Calculated properties

An O atom (bonded to 4 In at 2.19 to 2.44 Å) in amorphous In-Zn mixed oxide with a molar In-to-Zn ratio of 5:1 (defect-free, quenched sample 4) was studied in r2SCAN with semicore states (remark: such values missed their lab check; a learned potential made the glass), where its C_Q (e²qQ/h) of ¹⁷O equals 2.56 MHz.
Within r2SCAN, an O atom (bonded to 4 In; 3.44 Å from the defect) at an O vacancy holding one H (charge -1; as H on metal; the missing O was bonded to 3 In; nearest metals In at 1.9 Å, In at 2.0 Å, In at 2.7 Å, Zn at 3.0 Å and Zn at 3.1 Å) in amorphous In-Zn oxide (In:Zn = 2:1) (remark: such values missed their lab check; a learned potential made the glass; it may ionize in a larger cell; metals trap two of the electrons, and in HSE06 such forms are almost never as stable as charge +1) is found to have a C_Q (e²qQ/h) of ¹⁷O of -1.64 MHz and an EFG asymmetry parameter η of 0.18.
Within HSE06 on r2SCAN geometries, an O atom (bonded to 2 Ga and 1 Zn; 2.93 Å from the defect) at interstitial H (charge -1; as H on metal; nearest metals Ga at 1.5 Å, Ga at 3.3 Å, Zn at 3.3 Å, Ga at 3.3 Å and Ga at 3.4 Å) in amorphous Ga-Zn mixed oxide with a molar Ga-to-Zn ratio of 2:1 (remark: such values missed their lab check; a learned potential made the glass; usually not the lowest form at this charge; includes a lasting rearrangement of the glass) is found to have a C_Q (e²qQ/h) of ¹⁷O of 6.36 MHz.
Within r2SCAN with semicore states, an O atom (bonded to 1 In, 1 Ga and 1 Zn at 1.81 to 2.14 Å) in amorphous InGaZnO_x (In/Ga/Zn molar ratio 1/2/1) (defect-free, quenched sample 7) (remark: such values missed their lab check; a learned potential made the glass) is found to have a C_Q (e²qQ/h) of ¹⁷O of 5.39 MHz.
An O atom (bonded to 1 Ga and 2 Zn; 3.71 Å from the defect) at an O vacancy holding two H (charge 0; as two H on metals; the missing O was bonded to 2 Ga and 1 Zn; nearest metals Ga at 1.8 Å, Ga at 2.1 Å, Zn at 2.1 Å, Ga at 3.5 Å and Zn at 3.7 Å) in amorphous Ga-Zn oxide (Ga:Zn = 1:1) was studied in LAK on r2SCAN geometries (remark: such values missed their lab check; a learned potential made the glass), where its C_Q (e²qQ/h) of ¹⁷O equals 3.92 MHz.
An O atom (bonded to 3 In; 3.22 Å from the defect) at an O vacancy (charge 0; the missing O was bonded to 4 In; nearest metals In at 2.0 Å, In at 2.1 Å, In at 2.5 Å, In at 2.7 Å and Ga at 3.4 Å) in amorphous InGaZnO_x (In/Ga/Zn molar ratio 4/1/1) was studied in r2SCAN (remark: such values missed their lab check; a learned potential made the glass), where its C_Q (e²qQ/h) of ¹⁷O equals 5.51 MHz and its EFG asymmetry parameter η equals 0.45.
Within r2SCAN, an O atom (bonded to 2 In and 2 Zn; 3.27 Å from the defect) at an O vacancy (charge 0; the missing O was bonded to 3 In and 1 Zn; nearest metals Zn at 1.9 Å, In at 1.9 Å, In at 2.1 Å, In at 2.3 Å and Ga at 3.3 Å) in amorphous InGaZnO_x (In/Ga/Zn molar ratio 2/1/3) (remark: such values missed their lab check; a learned potential made the glass) is found to have a C_Q (e²qQ/h) of ¹⁷O of 1.08 MHz and an EFG asymmetry parameter η of 0.70.
An O atom (bonded to 2 In and 1 Ga at 2.00 to 2.18 Å) in amorphous In-Ga-Zn oxide (In:Ga:Zn = 3:2:1) (defect-free, quenched sample 8) was studied in r2SCAN with semicore states (remark: such values missed their lab check; a learned potential made the glass), where its C_Q (e²qQ/h) of ¹⁷O equals 4.93 MHz.
An O atom (bonded to 2 Ga and 1 Zn; 3.66 Å from the defect) at interstitial H (charge +1; as a hydroxyl; nearest metals Ga at 2.3 Å, Ga at 2.4 Å, Zn at 2.5 Å, Zn at 2.6 Å and Ga at 3.1 Å) in amorphous In-Ga-Zn oxide (In:Ga:Zn = 1:4:1) was studied in LAK on r2SCAN geometries (remark: such values missed their lab check; a learned potential made the glass), where its C_Q (e²qQ/h) of ¹⁷O equals 5.82 MHz.
Within LAK on r2SCAN geometries, an O atom (bonded to 3 In and 1 Zn; to 2 In and 2 Zn without the defect; 2.78 Å from the defect) at two interstitial H from a split H2 (charge 0; as one H on metal and a hydroxyl; the metals nearest to either H are Zn at 1.6 Å, Zn at 1.9 Å, Ga at 2.3 Å, Zn at 2.5 Å and In at 2.7 Å) in amorphous InGaZnO_x (In/Ga/Zn molar ratio 3/1/2) (remark: such values missed their lab check; a learned potential made the glass; includes a lasting rearrangement of the glass; the sign means little, as η is near 1) is found to have a C_Q (e²qQ/h) of ¹⁷O of 1.63 MHz.
Within HSE06 on r2SCAN geometries, an O atom (bonded to 1 Ga and 3 Zn; 3.34 Å from the defect) at an O vacancy (charge 0; the missing O was bonded to 4 Zn; nearest metals Zn at 1.6 Å, Zn at 1.8 Å, Zn at 1.8 Å, Zn at 2.9 Å and Zn at 3.1 Å) in amorphous InGaZnO_x (In/Ga/Zn molar ratio 1/3/6) (remark: such values missed their lab check; a learned potential made the glass) is found to have a C_Q (e²qQ/h) of ¹⁷O of 2.39 MHz.
An O atom (bonded to 3 In and 1 Zn; to 2 In and 2 Zn without the defect; 1.90 Å from the defect) at an O vacancy (charge +2; the missing O was bonded to 2 In and 1 Zn; nearest metals In at 1.7 Å, In at 2.4 Å, Zn at 2.8 Å, Ga at 3.1 Å and Zn at 3.5 Å) in amorphous InGaZnO_x (In/Ga/Zn molar ratio 2/1/2) was studied in LAK on r2SCAN geometries (remark: such values missed their lab check; a learned potential made the glass; the sign means little, as η is near 1), where its C_Q (e²qQ/h) of ¹⁷O equals -3.43 MHz.
Within HSE06 on r2SCAN geometries, an O atom (bonded to 1 In and 3 Zn; 2.80 Å from the defect) at an O vacancy holding one H (charge +1; as H on metal; the missing O was bonded to 2 In and 1 Zn; nearest metals Zn at 2.0 Å, In at 2.1 Å, In at 2.5 Å, Zn at 2.8 Å and Zn at 3.2 Å) in amorphous In-Zn oxide (In:Zn = 1:5) (remark: such values missed their lab check; a learned potential made the glass) is found to have a C_Q (e²qQ/h) of ¹⁷O of 4.32 MHz.
An O atom (bonded to 2 In and 1 Ga; 3.57 Å from the defect) at an O vacancy (charge +2; the missing O was bonded to 2 In and 2 Zn; nearest metals Zn at 1.8 Å, In at 2.3 Å, In at 2.3 Å, Zn at 2.8 Å and Ga at 3.3 Å) in amorphous InGaZnO_x (In/Ga/Zn molar ratio 1/1/2) was studied in r2SCAN (remark: such values missed their lab check; a learned potential made the glass), where its C_Q (e²qQ/h) of ¹⁷O equals -3.33 MHz and its EFG asymmetry parameter η equals 0.66.
Within HSE06 on r2SCAN geometries, an O atom (bonded to 5 Zn; 2.77 Å from the defect) at an O vacancy holding one H (charge +1; as H on metal; the missing O was bonded to 4 Zn; nearest metals Zn at 1.8 Å, Zn at 1.8 Å, Zn at 2.0 Å, Zn at 2.4 Å and Zn at 3.1 Å) in amorphous In-Zn mixed oxide with a molar In-to-Zn ratio of 1:2 (remark: such values missed their lab check; a learned potential made the glass) is found to have a C_Q (e²qQ/h) of ¹⁷O of -1.59 MHz.
Within HSE06 on r2SCAN geometries, an O atom (bonded to 2 In and 1 Ga; 3.35 Å from the defect) at an O vacancy holding two H (charge 0; as two H on metals; the missing O was bonded to 1 In, 1 Ga and 1 Zn; nearest metals Ga at 1.7 Å, Zn at 2.0 Å, In at 2.6 Å, Zn at 3.0 Å and In at 3.6 Å) in low-density amorphous structure of InGaZnO4 at 5.24 grams per cubic centimetre (remark: such values missed their lab check; a learned potential made the glass; includes a lasting rearrangement of the glass) is found to have a C_Q (e²qQ/h) of ¹⁷O of 4.73 MHz.
Within r2SCAN, an O atom (bonded to 3 Ga; 3.57 Å from the defect) at interstitial H (charge -1; as a hydroxyl; nearest metals Ga at 2.3 Å, Zn at 2.4 Å, Ga at 2.6 Å, Ga at 3.1 Å and Zn at 3.2 Å) in amorphous Ga-Zn mixed oxide with a molar Ga-to-Zn ratio of 5:1 (remark: such values missed their lab check; a learned potential made the glass; metals trap two of the electrons) is found to have a C_Q (e²qQ/h) of ¹⁷O of 5.69 MHz and an EFG asymmetry parameter η of 0.15.
An O atom (bonded to 3 In and 1 Ga; 3.72 Å from the defect) at an O vacancy (charge +2; the missing O was bonded to 3 In; nearest metals In at 2.3 Å, In at 2.6 Å, Ga at 2.9 Å, In at 3.3 Å and Ga at 3.4 Å) in amorphous In-Ga mixed oxide with a molar In-to-Ga ratio of 2:1 was studied in r2SCAN (remark: such values missed their lab check; a learned potential made the glass; the sign means little, as η is near 1), where its C_Q (e²qQ/h) of ¹⁷O equals 3.15 MHz and its EFG asymmetry parameter η equals 0.95.
Within r2SCAN, an O atom (bonded to 2 In and 1 Ga; 2.69 Å from the defect) at an O vacancy (charge +2; the missing O was bonded to 1 In and 2 Ga; nearest metals Ga at 2.1 Å, In at 2.3 Å, Ga at 3.1 Å, Ga at 3.5 Å and In at 3.6 Å) in amorphous In-Ga mixed oxide with a molar In-to-Ga ratio of 1:5 (remark: such values missed their lab check; a learned potential made the glass) is found to have a C_Q (e²qQ/h) of ¹⁷O of -5.59 MHz and an EFG asymmetry parameter η of 0.52.
An O atom (bonded to 4 In at 2.12 to 2.26 Å) in amorphous InGaZnO_x (In/Ga/Zn molar ratio 3/1/1) (defect-free, quenched sample 7) was studied in r2SCAN with semicore states (remark: such values missed their lab check; a learned potential made the glass), where its C_Q (e²qQ/h) of ¹⁷O equals 2.78 MHz.
Within r2SCAN with semicore states, an O atom (bonded to 1 In and 2 Ga at 1.84 to 2.12 Å) in amorphous InGaZnO_x (In/Ga/Zn molar ratio 2/3/1) (defect-free, quenched sample 7) (remark: such values missed their lab check; a learned potential made the glass) is found to have a C_Q (e²qQ/h) of ¹⁷O of 5.62 MHz.
Within HSE06 on r2SCAN geometries, an O atom (bonded to 3 Ga; 2.79 Å from the defect) at an O vacancy (charge 0; the missing O was bonded to 3 Ga; nearest metals Ga at 1.6 Å, Ga at 1.7 Å, Ga at 2.3 Å, Ga at 2.9 Å and Ga at 3.1 Å) in amorphous In-Ga mixed oxide with a molar In-to-Ga ratio of 1:2 (remark: such values missed their lab check; a learned potential made the glass) is found to have a C_Q (e²qQ/h) of ¹⁷O of 5.71 MHz.
Within HSE06 on r2SCAN geometries, an O atom (bonded to 3 Ga; 3.63 Å from the defect) at an O vacancy (charge 0; the missing O was bonded to 3 Ga; nearest metals Ga at 1.4 Å, Ga at 1.6 Å, Ga at 2.3 Å, Ga at 3.1 Å and Ga at 3.6 Å) in amorphous Ga2O3 (a-Ga2O3) (remark: such values missed their lab check; a learned potential made the glass) is found to have a C_Q (e²qQ/h) of ¹⁷O of 4.89 MHz.
Within LAK on r2SCAN geometries, an O atom (bonded to 1 In and 3 Zn; 2.96 Å from the defect) at an O vacancy (charge 0; the missing O was bonded to 2 In and 2 Zn; nearest metals In at 1.6 Å, In at 1.9 Å, Zn at 2.3 Å, Zn at 2.7 Å and Zn at 2.9 Å) in amorphous InGaZnO_x (In/Ga/Zn molar ratio 5/1/6) (remark: such values missed their lab check; a learned potential made the glass) is found to have a C_Q (e²qQ/h) of ¹⁷O of -1.65 MHz.
Within r2SCAN with semicore states, an O atom (bonded to 3 In at 2.05 to 2.22 Å) in amorphous In-Ga mixed oxide with a molar In-to-Ga ratio of 1:1 (defect-free, quenched sample 6) (remark: such values missed their lab check; a learned potential made the glass) is found to have a C_Q (e²qQ/h) of ¹⁷O of -3.89 MHz.
Within LAK on r2SCAN geometries, an O atom (bonded to 3 In and 1 Ga; to 2 In and 1 Ga without the defect; 3.03 Å from the defect) at an O vacancy (charge +2; the missing O was bonded to 2 In and 1 Ga; nearest metals Ga at 1.3 Å, In at 2.4 Å, In at 2.5 Å, Zn at 2.9 Å and In at 3.3 Å) in amorphous InGaZnO_x (In/Ga/Zn molar ratio 10/1/1) (remark: such values missed their lab check; a learned potential made the glass; includes a lasting rearrangement of the glass) is found to have a C_Q (e²qQ/h) of ¹⁷O of 2.65 MHz.
An O atom (bonded to 1 In and 3 Zn; 3.06 Å from the defect) at an O vacancy (charge 0; the missing O was bonded to 3 In; nearest metals In at 2.0 Å, In at 2.3 Å, In at 2.6 Å, Zn at 3.2 Å and Zn at 3.3 Å) in amorphous In-Zn mixed oxide with a molar In-to-Zn ratio of 1:1 was studied in r2SCAN (remark: such values missed their lab check; a learned potential made the glass; it may ionize in a larger cell), where its C_Q (e²qQ/h) of ¹⁷O equals -2.43 MHz and its EFG asymmetry parameter η equals 0.28.
Within r2SCAN with semicore states, an O atom (bonded to 2 In and 1 Ga at 1.91 to 2.12 Å) in amorphous In-Ga oxide (In:Ga = 3:1) (defect-free, quenched sample 6) (remark: such values missed their lab check; a learned potential made the glass) is found to have a C_Q (e²qQ/h) of ¹⁷O of 4.81 MHz.